formula & symmetry & functional & result \\
\hline
Au$_9$ZnIn$_2$ & P-1, no. 2 & r2SCAN & energy of formation -0.10 eV per atom \\
Ba$_2$UTaS$_6$ & R-3m, no. 166 & r²SCAN+rVV10 & volume 25.6 Å³ per atom \\